Computed values

At the r2SCAN+rVV10 level, Ta_4/α-cristobalite SiO2(101) with 4.9 single Si–OH groups per nm² (most favorable adsorption geometry found, cluster unreacted with the surface) (remark: this method missed its lab check; may include a change of the surface itself; rests on an intact structure that is metastable against reacting with the surface) shows a detachment energy of one atom to an isolated adatom of 4.99 eV.
According to DFT-HSE06, Zn_{i} in diamond cubic Si (Fd-3m) (charge-state-specific ground-state geometry) has a principal value of the isotropic elastic dipole tensor, P, for q = 0 (positive = expansive) of 6.3 eV.
According to DFT-HSE06, H_{i}–F_{i} in InGaZnO4 (P2/m) (Ga and Zn ordered in rows, charge +1, spin 1/2, about C1 symmetry, nucleus: O with 1 Ga at 1.91 Å and 2 Zn at 2.01 to 2.02 Å, with the most spin) (remark: a lower, rearranged state exists) has an isotropic hyperfine parameter a for ¹⁷O of -59.5 MHz, a ¹⁷O dipolar hyperfine coupling T (A∥ = a_iso + 2T) of -95.3 MHz, a ¹⁷O NQCC of -8.33 MHz, an asymmetry of the EFG tensor of 0.20, a net spin within the atom's Voronoi cell of 0.591 electrons and a net s-electron spin within the atom's projector augmented-wave sphere of 0.012 electrons.
According to ωB97M-V//PBE0-D3(BJ), the gas-phase reaction AlCl2(NHiPr) → AlCl2(NH2) + propene (remark: not checked against measurements) has a ΔH‡ (298 K), one step of 313.8 kJ mol⁻¹, a GTS − G_reactants at 298 K and 1 bar, single step of 313 kJ mol⁻¹, a GTS − G_reactants at 500 K and 1 bar, single step of 313 kJ mol⁻¹ and a GTS − G_reactants at 700 K and 1 bar, single step of 311 kJ mol⁻¹.
At the optB88-vdW//rev-vdW-DF2 level, Al(C2H5)2Cl_ad → Al(C2H5)2_ad + Cl_ad on Al-terminated γ-TiAl (110) (remark: the same calculation in rev-vdW-DF2 missed its lab check; a reactant or product has no intact minimum) shows an Ea from the adsorbed reactant of 0.23 eV and a transition-state energy referenced to the vapor-phase reactant of -1.26 eV.
According to optB88-vdW//r2SCAN+rVV10, the reaction [C6H13S]* + HfCl4 → Cl* + [C6H13S]HfCl3* at a full inhibitor layer of hexanethiol (bound by HexSH → C6H13S* + ½ H2; 5.7 per nm²), less one molecule per cell, on Ru (0001), bare (slab cell with a surface area of 1.57 nm²) (remark: not checked against measurements) has a reaction energy before product desorption, relative to the separated reactants of -0.73 eV and a ΔE, separated reactants → separated products of 2.36 eV.
According to r2SCAN+rVV10//rev-vdW-DF2, the dissociation of adsorbed Ir(C2H5)(CO)3 into adsorbed Ir(C2H4)(CO)3 and H on Ir(111) (remark: the same calculation in rev-vdW-DF2 missed its lab check; a ligand is bound by another atom than usual; only an estimate, as no saddle converged; further bonds break past the saddle) has an Ea from the adsorbed reactant of 0.35 eV.
According to a mean-field microkinetic model on rev-vdW-DF2 (worse than guessing on published processes), Mo thermal ALD on the Mo(110) surface with Mo(acac)3 as the precursor and O2 as the co-reactant (doses: 10 Pa for 2 s then 100 Pa for 10 s, with 5 s purges, acac: acetylacetonate) (remark: this model missed its lab check; the precursor already loosens a ligand as it lands; the model has no sink for the precursor's carbon, so any that stays limits growth; saturation is unsure, as dense layers rebuild the surface; self-limited growth, with solid MoO2 favoured) has a net number of Mo atoms deposited per unit area per cycle at 400 °C of 1.4 atoms/nm².
According to ωB97X-D3(BJ), the bimolecular gas-phase addition step CH3OH + WOF4 → W(CH3O)(OH)F4 has a Hirshfeld charge of W in the first reactant of 1.01 e, a separation between the H and O atoms of the second reactant's reacting bond of 0.96 Å and a H–O Mayer bond order in the second reactant (reacting bond) of 0.98.
At the r2SCAN with semicore states level, an O atom (bonded to 2 In, 1 Ga and 1 Zn at 1.95 to 2.28 Å) in non-crystalline In–Ga–Zn oxide with [In]:[Ga]:[Zn] = 1:2:1 (quenched sample no. 4, free of defects) (remark: such values missed their lab check; a learned potential made the glass) shows a NQCC C_Q for ¹⁷O of 2.47 MHz.
At the HSE06 (relaxed in HSE06) level, oxygen interstitial (O_i) in amorphous In-Ga oxide with In:Ga = 2:1 (site with a peroxide configuration at q = 0, O–Ga = 1.86 Å and O–In = 2.17 Å on one O, O–In = 2.22 and 2.52 Å on the other) (remark: a learned potential made the glass; not checked against measurements, and a related check on crystals missed; one site in one model; includes a lasting rearrangement of the glass; a lower form of another sort isn't counted) shows a correlation energy U of -1.27 eV.
At the transition-state theory on rev-vdW-DF2//r2SCAN+rVV10 level, the reaction Hf(NMe2)4 → HfC8H24N4(H)* (in which the surface's O-H bond parts, with what it took from the surface in brackets; Hf(NMe2)4 = tetrakis(dimethylamido)hafnium) at a full inhibitor layer of butylamine (bound by BuNH2 + OH* → C4H10N* + H2O; 4.2 per nm²), less one molecule per cell, on amorphous HfO2 with 6.7×10¹⁴ OH/cm² (at a gas pressure of 10 Pa, in a 1.19 nm² simulation cell) (remark: not checked against measurements; from a constrained structure, not a true saddle; one patch of a glass that a learned potential made; the product can fall back, so it assumes a further step that takes 1 s; the top may be a constrained point on the way into the layer; with estimated vibrations) shows a log10 of the net rate per site in s⁻¹ at 150 °C, ignoring competing reactions of -15.4, a log10 of the net rate per site in s⁻¹ at 250 °C, ignoring competing reactions of -16.4 and a log10 of the net rate per site in s⁻¹ at 350 °C, ignoring competing reactions of -17.1.